Simulation summary

[TASK on r2SCAN geometries] F-43m BP containing 6.7×10²⁰ cm⁻³ of Ge_P defects (1.56% of P sites), non-SOC calculation, ordered array of neutral impurities, host at its undoped r2SCAN lattice constants (remark: not checked against measurements): root-mean-square matrix element for hole scattering by dopants, multiplied by the cell volume, at wavevector transfer 0.60 Å⁻¹ and 0.33 eV from the band edge = 35 eV Å³
[r²SCAN] Mg-doped GaAlAs2 (P-4m2, 3.12% of Al sites substituted, 3.4×10²⁰ cm⁻³), neutral dopants arranged periodically in an ordered alloy, fixed undoped r2SCAN cell, without spin-orbit interaction (remark: not checked against measurements): root-mean-square matrix element for hole scattering by dopants, multiplied by the cell volume, at wavevector transfer 0.48 Å⁻¹ and 0.17 eV from the band edge = 45 eV Å³